DFT results

Compound	System	Functional	Zero-point correction to the barrier height measured from the adsorbed reactants [eV]	Zero-point vibrational energy (ZPVE) correction to the transition state energy with respect to the isolated reactants [eV]	Zero-point energy correction to the adsorption energy before reaction [eV]	Zero-point contribution to the reaction energy, with reactants and products each at infinite separation [eV]
(101) surface of α-cristobalite SiO2 with 4.9 Q³ silanols per nm²	reaction O-Si(SiCl3)Cl2* + glycol → O-Si(SiCl3)Cl(OCH2CH2OH)* + HCl (co-reactant's ligand exchange; following O-H* + Si2Cl6 → O-Si(SiCl3)Cl2* + HCl; the grafted Si is bonded to one O of the surface; SiCl3 = trichlorosilyl), 1.63 nm² cell	r²SCAN+rVV10	-0.12	-0.01	0.11	-0.07